Calculated properties

francisite-type BiCu3O2(SeO3)2Br
functional: r²SCAN+U+rVV10
closest Se–O contact distance: 1.69 Å
closest Cu–O contact distance: 1.93 Å
closest Bi–O contact distance: 2.26 Å
closest Cu–Br contact distance: 3.09 Å

intermetallic Er2CoAl3 in P6_3/mmc, No. 194
functional: r²SCAN
closest Co–Al contact distance: 2.64 Å
closest Er–Al contact distance: 3.09 Å